{"compound": "amorphous SiO2 with a free OH surface concentration of 1.4 × 10¹⁴ cm⁻²", "system": "one impact of a neutral 5 eV F atom, incident along the normal, aimed at a point 0.1 Å from the highest Si atom, on a line that passes 1.28 Å from O at the top and 1.96 Å from H 0.1 Å above the top, slab at 0 K, at the moment of the greatest force on the projectile", "method": "r2SCAN molecular dynamics", "remark": "the total energy wasn't well conserved; one trajectory, not a mean; a learned potential made the glass", "kinetic energy carried by the projectile [eV]": 0.97}